DFT results

GaAlB₂N₄ (Pmm2)
functional: PET-OMAD-S (machine-learned potential)
remark: doubtful: it includes the strain energy of another functional's geometry
enthalpy of formation: -0.26 eV atom⁻¹

KNi₂Hg₉ (P6/mmm)
functional: MACE-MPA-0 (machine-learned potential)
enthalpy of formation: 0.03 eV atom⁻¹